{"formula": "Ba₃ZnO", "sg": "Pm3̄m", "xc": "HSE06 hybrid DFT", "energy of formation [eV per atom]": -1.0}